compound & space group & system & method & remark & result \\
\hline
CH$_{2}$C(O)CHCO on the (10$\bar{1}$1) surface of ruthenium & - & - & optB88-vdW//rev-vdW-DF2 & the same calculation in rev-vdW-DF2 missed its lab check & energy of formation from CH$_{4}$(g), H$_{2}$O(g) and H$_{2}$(g) 2.91 eV \\
C & Fd$\bar{3}$m & interstitial Ni atom, zero net charge & PBEsol (partly with r2SCAN force constants) + T-matrix and Boltzmann transport & the same calculation in r2SCAN missed its lab check; from a small supercell, whose images affect the defect strongly & critical defect density n$_{c}$ for a 10% loss of lattice thermal conductivity (LTC) at room temperature 1e+18 per cm³; critical defect density n$_{c}$ for a 50% loss of lattice thermal conductivity (LTC) at room temperature 1.4e+19 per cm³ \\
electron-impact fragmentation of SnH$_{2}$Cl gas into a rearranged SnHCl⁺ cation and the atomic anion H⁻ & - & - & PBE0-D3(BJ)//ωB97X-D3(BJ) & not checked against measurements & 0 K thermochemical threshold energy 9.49 eV \\
Mo(110) slab with a p(2×1) array of O adatoms in threefold-coordinated hollows (½ monolayer) & - & Cl atom (bonded to Mo, and to 2 Mo of the surface; one of 2 alike) of intact adsorbed MoCl5, surface coverage 0.89 nm⁻² & PBEsol ΔSCF on r2SCAN+rVV10 geometries & its lab check passed, but had no case like this; partly dissociated, with a bond stretched by over 18%; at best metastable, as a reacted form is lower & BE(Cl 2p3/2) relative to the Fermi edge with single-line experimental calibration 199.10 eV \\
a free-standing (100) film of 6 cation layers cut from antipolar orthorhombic (Pbca) ZrO2 & - & indexed on a 10.1 × 5.3 × 5.1 Å cell, in-plane lattice relaxed, with areas as cut, bare & r2SCAN on r2SCAN+rVV10 geometries & not checked against measurements & E$_{surf}$ (mean of both faces) 1.9 J/m2; E$_{rel}$ (reference: bulk monoclinic P21/c) 556.2 meV per cation; E(parent bulk) − E(monoclinic P21/c bulk) 39.8 meV per cation; magnitude of the vacuum potential step across the slab 0.00 eV \\
wurtzite polymorph of AlN with P substituting for 4.17 of every 100 anions & - & σ = 0, Al$_{48}$P$_{2}$N$_{46}$ supercell & r2SCAN+rVV10 & - & Al effective coordination number 3.9; average bond distance of Al to its bonded neighbors 1.899 Å; N effective coordination number 4.0; average bond distance of N to its bonded neighbors 1.896 Å; P effective coordination number 4.2; average bond distance of P to its bonded neighbors 2.249 Å \\
CH$_{3}$CNCH$_{3}$(a) → CH$_{3}$NCCH$_{2}$(a) + H(a) on the Al-terminated (100) face of RuAl & - & - & harmonic transition-state theory on RPBE//rev-vdW-DF2 & - & log10(k$_{f}$/s⁻¹) at 200 °C -2.4; log10(k$_{f}$/s⁻¹) at 300 °C 0.1; log10(k$_{f}$/s⁻¹) at 400 °C 1.9; log₁₀(k_−1/s⁻¹), reverse step, per site with θ = 1 for each reacting adsorbate, T = 300 °C 3.3 \\
amorphous 5:1:3 indium-gallium-zinc oxide & - & In atom (bonded to 5 O and 2 H; to 5 O without the defect; 2.26 Å from the defect) at an O vacancy holding two H (charge 0; as two H on metals; the missing O was bonded to 3 In and 1 Ga; nearest metals Ga at 1.9 Å, In at 2.3 Å, In at 2.3 Å, In at 2.4 Å and In at 3.5 Å) & DFT-r2SCAN & such values missed their lab check, which had only other elements; a learned potential made the glass & nuclear quadrupole interaction constant C_Q(¹¹⁵In) -289 MHz; EFG asymmetry parameter η 0.39 \\
aqueous conversion of [Co(C2F3O2)(H2O)5]⁺ (octahedral, quartet, ligand bound by 1 carboxyl O) to [Co(C2F3O2)(H2O)4]⁺ (octahedral, quartet, ligand bound by 2 carboxyl O) & - & balanced by liquid water; ligand, in any protonation state: trifluoroacetate & r2SCAN-D4/SMD//B3LYP-D4 with no outer waters & not checked against measurements & ΔG° at 25 °C 10.5 kJ/mol \\
gas-phase abstraction Ru(PhEt)(chd) + H → Ru(cyclo[C(CH2CH2)CHCHCHCHCH])(chd) + H2 & - & PhEt: ethylbenzene, chd: 1,3-cyclohexadiene & transition-state theory with Eckart tunneling on ωB97M-V//ωB97X-D3(BJ) & not checked against measurements & common logarithm of the high-pressure limiting rate coefficient in cm³ molecule⁻¹ s⁻¹ at 100 °C -16.3; common logarithm of the high-pressure limiting rate coefficient in cm³ molecule⁻¹ s⁻¹ at 200 °C -15.2; common logarithm of the high-pressure limiting rate coefficient in cm³ molecule⁻¹ s⁻¹ at 300 °C -14.4; common logarithm of the high-pressure limiting rate coefficient in cm³ molecule⁻¹ s⁻¹ at 400 °C -13.8 \\
amorphous 2:3:1 indium-gallium-zinc oxide & - & Zn atom (bonded to 5 O; 3.56 Å from the defect) at an O vacancy (charge +2; the missing O was bonded to 1 In, 2 Ga and 1 Zn; nearest metals Ga at 1.9 Å, Ga at 2.2 Å, Zn at 2.3 Å, In at 2.7 Å and Ga at 3.0 Å) & DFT-r2SCAN & such values missed their lab check; a learned potential made the glass & zinc-67 quadrupolar coupling C_Q 25.2 MHz; EFG asymmetry parameter η 0.35 \\
amorphous 2:1:3 indium-gallium-zinc oxide & - & O atom (bonded to 4 In; 2.73 Å from the defect) at an O vacancy holding two H (charge +2; as one H on metal and a hydroxyl; the missing O was bonded to 1 In and 2 Zn; nearest metals Zn at 1.9 Å, In at 2.2 Å, Zn at 2.4 Å, In at 3.1 Å and Zn at 3.6 Å) & LAK on r2SCAN geometries & such values missed their lab check; a learned potential made the glass & ¹⁷O quadrupole coupling constant (C_Q) -2.54 MHz \\
CH$_{3}$CHCH(ads) → CH$_{2}$CHCH(ads) + H(ads) on Ni-terminated δ-Ni$_{2}$Si(100) (axes b < a < c) & - & - & rev-vdW-DF2 & - & breaking C-H bond distance at the TS 1.52 Å; ν$_{imag}$ of the transition state (magnitude, slab frozen) 889 1/cm; net charge on the adsorbate at the saddle point (Bader partitioning) -0.78 e; ZPE(TS) − ZPE(reactant state) -0.13 eV \\
Ge-doped layered hexagonal Al$_{0.67}$Sc$_{0.33}$N with charge-compensating cation vacancies (Ge on 12.5%, vacancies on 4.17% of cation sites), layers held flat & - & zero pressure, one Al$_{24}$Sc$_{16}$Ge$_{6}$N$_{48}$ SQS & r2SCAN+rVV10 & not checked against measurements & energy difference from the wurtzite phase, E − E$_{wurtzite}$ 111.3 meV per formula unit \\
monoclinic HfO$_{2}$ & P2$_{1}$/c & interstitial H atom neighboring an interstitial F atom, total spin moment of 0 μB in the 0 charge state and 1 μB in the -1 charge state & r2SCAN + one-dimensional multiphonon theory with HSE06 coupling & one charge is never the lowest (negative U); one charge would lose its carrier to a band; from an extrapolated curve; such values missed their lab check badly, and real capture can be far faster & σ$_{n}$ (direct multiphonon, 300 K, q = 0) 1.2e-17 cm² \\
CH$_{3}$CH$_{2}$CH$_{3}$ on the Si-terminated (110) surface of Mo$_{5}$Si$_{3}$ & - & - & detailed balance with unit sticking on rev-vdW-DF2 & this method missed its lab check on binding energies & lg(k$_{des}$/s⁻¹) at T = 200 °C 11.9; lg(k$_{des}$/s⁻¹) at T = 300 °C 12.3; lg(k$_{des}$/s⁻¹) at T = 400 °C 12.6 \\
the gas-phase dissociative ionization e⁻ + AlH2(NHtBu) → AlH(NHtBu)⁺ + H + 2 e⁻ & - & - & PBE0-D3(BJ)//ωB97X-D3(BJ) & not checked against measurements & 0 K thermochemical threshold energy 9.64 eV \\
F on O's site in amorphous Ga-Zn oxide (Ga:Zn = 2:1) & - & at an O site originally bonded to Ga at 1.85 Å, Ga at 2.03 Å, Zn at 2.12 Å, Zn at 2.15 Å & DFT-r2SCAN & a learned potential made the glass; not checked against measurements; one site in one model & reaction energy for filling the oxygen vacancy with ½F$_{2}$ (charge state 0 → +1, Fermi level at the CBM, negative if favorable) -4.62 eV; reaction energy for filling the oxygen vacancy with ½F$_{2}$ (charge state +2 → +1, Fermi level at the CBM, negative if favorable) -4.84 eV \\
4H-SiC & - & Cl incorporated on the C sublattice neighboring B incorporated on the C sublattice, 4H host, defect with charge +2 and Cs point-group symmetry & DFT-r2SCAN & - & interatomic distance d_B–Si from the defect B, averaged over 3 adjacent Si atoms 1.889 Å; net spin magnetic moment 0 μB \\
GaN(0001) with an overlayer of HfO$_{2}$ & - & O atom (bonded to 1 Ga at 1.83 Å and 1 Hf at 1.94 Å with an angle of 161°; 1.0 Å into the amorphous HfO2 from the interface at the Ga face (0001) of GaN) in a stack & DFT-HSE06 & one small model of the interface & ground-state IAO charge of O -0.77 e \\
Si0.5Ge0.5(100)-(2×1), with one H on each dimer atom, then modified (added HF: 0.8 per nm²) & - & recoil ejection of GeH2 from the surface, kick along the outward normal to the group GeH2 as a whole, which has 1 Ge-Si and 1 Ge-Ge bonds to the surface and whose Ge lies 1.38 Å below the highest atom, 1.22 nm² cell at 0 K & DFT-r2SCAN & - & Ge–Si internuclear separation for the bond holding it to the surface before the recoil is applied 2.39 Å; length of its Ge-Ge bond to the surface (before the kick) 2.43 Å; mean Ge-H bond length within the group (before the kick) 1.54 Å; net Bader charge on the group before the kick -0.12 e \\
AlN(10$\bar{1}$0) surface with each top-layer Al capped by one NH$_{2}$ and each top-layer N by one H & - & band of the Al-N stretch of NH2 bonded to Al (mixed with the motion of the slab's own bonds; one mode per cell) at the reacting site after the step N-H* + Hf(NMe2)4 → N-Hf(NMe2)3* + HNMe2, simulation cell of 0.9 nm² & rev-vdW-DF2 & the product may have lower forms & harmonic frequency 699 1/cm \\
amorphous 4:1:1 indium-gallium-zinc oxide & - & O atom (bonded to 3 In and 1 Ga; 3.22 Å from the defect) at an O vacancy (charge 0; the missing O was bonded to 3 In and 1 Zn; nearest metals In at 1.7 Å, In at 2.1 Å, Zn at 2.3 Å, In at 2.4 Å and Zn at 3.3 Å) & DFT-r2SCAN & not checked against measurements; a learned potential made the glass; it may ionize in a larger cell; with the core hole its sign may differ & initial-state contribution to the O 1s binding energy shift from the average over O atoms in the defect-free film 0.03 eV; initial-state contribution to the O 1s binding energy shift, referenced to the same atom with no defect present -0.15 eV \\
the gas-phase dissociative electron attachment e⁻ + InCl2(StBu) → InCl(StBu) + Cl⁻ & - & - & ωB97M-V//ωB97X-D3(BJ) & not checked against measurements & 0 K thermochemical threshold energy 0.27 eV \\
a-InGaZnO$_{4}$ (low density, 4.75 g/cc) & - & O atom (of a hydroxyl; neighbours Zn at 1.96 Å (which has 4 O), Zn at 2.02 Å (4 O), In at 2.52 Å (5 O); H at 0.963 Å; 0.96 Å from the defect) at interstitial H (charge +1; as a hydroxyl; nearest metals Zn at 2.6 Å, Zn at 2.6 Å and In at 3.1 Å), convolved with a 1 eV broadening function, energies calibrated on the observed peak of ZnO & r2SCAN with a full core hole & such values missed their lab check; a learned potential made the glass & oxygen K-edge XAS onset (0.25 Mb cross-section threshold) 533.51 eV; centroid energy of the O K-edge absorption spectrum between 528 and 548 eV 538.96 eV; O K-edge absorption peak energy (single peak) 535.8 eV \\
α-cristobalite SiO$_{2}$ cut along the (101) plane and hydroxylated to 4.9 Q³ Si–OH groups per nm² & - & etch step (*CH2)(*O)2SiF + HCl(g) → (*CH2)(*O)SiClF + *OH (HCl breaking the Si-O back bond; CH2 in place of one of the site's O neighbours), in-plane cell area of 1.63 nm² & transition-state theory on HSE06-D3(BJ)//r2SCAN+rVV10 & r2SCAN+rVV10 missed its lab check on barriers & log₁₀[r(1 Torr, 25 °C)/s⁻¹] for reaction from the gas phase (r per free site) -19.0; log₁₀[r(1 Torr, 250 °C)/s⁻¹] for reaction from the gas phase (r per free site) -9.9; log₁₀[r(1 Torr, 600 °C)/s⁻¹] for reaction from the gas phase (r per free site) -4.9; log₁₀ of the surface reaction rate constant k (s⁻¹) from the adsorbed state at 25 °C -14.7; log₁₀ of the surface reaction rate constant k (s⁻¹) from the adsorbed state at 250 °C -3.1; log₁₀ of the surface reaction rate constant k (s⁻¹) from the adsorbed state at 600 °C 3.0 \\
Si-doped layered hexagonal GaN with charge-compensating cation vacancies (Si on 18.8%, vacancies on 6.25% of cation sites), layers held flat & - & zero pressure, one Ga$_{36}$Si$_{9}$N$_{48}$ SQS & r2SCAN+rVV10 & - & Ga effective coordination number 3.6; average bond distance of Ga to its bonded neighbors 1.927 Å; Si effective coordination number 3.8; average bond distance of Si to its bonded neighbors 1.765 Å; N effective coordination number 3.3; average bond distance of N to its bonded neighbors 1.879 Å \\
ZB InAs & - & C incorporated on the As sublattice, q = -1 & r2SCAN + T-matrix & not checked against measurements; the defect's scattering is probably a little low; a weak resonance can come from the cell's size; the host's gap nearly or wholly closes in this functional & ν$_{res}$ for phonon scattering 2.5 THz \\
the aqueous cleavage of the Si-O bond of Si(OH)2-O in the ring Si(OH)2O(Si(OH)2O)3 (a cluster model of SiO2) by HF2⁻ & - & 3 further explicit waters, etchant at 1 mol/L, associative path & LC-ωPBE-D3(BJ)/SMD//B3LYP-D4 & this method missed its lab check; in ωB97M-V/SMD it lies below a neighboring minimum, so is no barrier from that side & ΔG(separated reactants → H-transfer TS3) at 25 °C 17.7 kJ/mol; relative Gibbs energy of TS4 (Si-O bond breaking, 25 °C, separated reactants set to zero) 18.6 kJ/mol \\
gas-phase ion-pair formation e⁻ + Et2O → CH3CHOCH2CH3⁺ + H⁻ + e⁻ & - & parent molecule: diethyl ether & r2SCAN-D4//ωB97X-D3(BJ) & not checked against measurements & 0 K thermochemical threshold energy 9.32 eV \\
scission of chemisorbed CH$_{2}$C(CH)CH into adsorbed CH$_{2}$C(C)CH and adsorbed H on CsCl-type RuSi(110) with Ru/Si termination & - & - & harmonic transition-state theory on RPBE//rev-vdW-DF2 & - & log10(k$_{f}$/s⁻¹) at 200 °C 7.4; log10(k$_{f}$/s⁻¹) at 300 °C 8.3; log10(k$_{f}$/s⁻¹) at 400 °C 9.1; log₁₀(k_−1/s⁻¹), reverse step, per site with θ = 1 for each reacting adsorbate, T = 300 °C 10.5 \\
gas-phase dissociation AlH(nPr)⁺ → AlH⁺ + nPr & - & - & ωB97M-V//ωB97X-D3(BJ) & not checked against measurements & E$_{diss}$ at 0 K 3.74 eV \\